Simulation summary

* HF on OH-terminated Si(111), all top-layer Si dangling bonds capped by OH, adsorbed without dissociation, 0.87/nm²: CCSD(T)-corrected RPA+rSE//r2SCAN+rVV10 (remark: not checked against measurements; an idealized termination) adsorption energy (negative if bound) -0.67 eV
* XeF2 on am-SiO2 with a surface Si-CH3 concentration of 4.1×10¹⁴ cm⁻², adsorbed without dissociation, 0.69/nm²: r2SCAN+rVV10 (remark: not checked against measurements; one small patch, and a learned potential made the glass; at best metastable, as a reacted form is lower in r2SCAN+rVV10) adsorption energy (negative if bound) -0.49 eV
* GeH4/fluorinated α-Al2O3(0001) (15.3 bridging F nm⁻²), adsorbed without dissociation, 0.73/nm²: rev-vdW-DF2//r2SCAN+rVV10 (remark: not checked against measurements) adsorption energy (negative if bound) -0.15 eV
* CO2* on O-precovered Mo(110), 6.2 O nm⁻², A = 1.12 nm²: RPBE//rev-vdW-DF2 (remark: the same calculation in rev-vdW-DF2 missed its lab check on clean surfaces) adsorption energy E_ads (negative = bound) 0.06 eV, adsorption energy relative to that on the clean surface (positive = destabilized) 0.64 eV